Calculated properties

Task: estimate the r2SCAN+rVV10 result for Be₇AlAsTe₇ [#25].
Answer: mass per unit volume 4.89 g/cm3, energy relative to competing phases 13 meV atom⁻¹ and cohesive energy of the solid 3.69 eV/atom

Q: What does r²SCAN give for Zr₂O(011̄2) [#164]?
A: The work function Φ is 3.16 eV.

Task: estimate the r2SCAN+rVV10 result for Sr₇Mg₂Sb₂Te₆(101̄3) [#164].
Answer: surface energy σ 0.64 J/m^2

Q: What does r²SCAN give for YScC [#216]?
A: The V/N is 20.5 Å3/atom.

Q: What does r²SCAN give for Hf₆Ge₇Se₇ [#38]?
A: The mass per unit volume is 9.02 g/cm3, the energy relative to competing phases is 91 meV atom⁻¹, the cohesive energy of the solid is 5.08 eV/atom and the electronic density of states at the Fermi level N(E_F) is 0.12 per eV per atom.

Task: estimate the B3LYP result for Ca26ThC27Se9 [P3m1].
Answer: mass per unit volume 3.12 g/cm3 and energy relative to competing phases 105 meV atom⁻¹

Task: estimate the r2SCAN+rVV10 result for defect chalcopyrite HgIn2Te4 [I-4].
Answer: shear modulus of elasticity 15 GPa and elastic modulus (E) 38 GPa

Task: estimate the r²SCAN result for Hf₁₆AgC₁₂S₈(001) [#10].
Answer: surface energy σ 0.05 J/m^2

Q: What does r²SCAN give for LiCd₂AlTe₄ [#82]?
A: The magnetic moment is 0.00 μB/atom.

Q: What does r2SCAN+rVV10 give for magnesium orthogermanate [#62]?
A: The heat of formation is -2.60 eV/atom.

Q: What does r²SCAN give for a neutral S vacancy defect (VS) in SrMgHf₂S₆ [#12]?
A: The change in total supercell magnetisation on introducing a vacancy is 0.00 μ_B.

Task: estimate the r²SCAN result for Ni₈CdZn₂Si₁₃ [#216].
Answer: mass per unit volume 5.55 g/cm3, cohesive energy of the solid 4.54 eV/atom and electronic density of states at the Fermi level N(E_F) 0.23 per eV per atom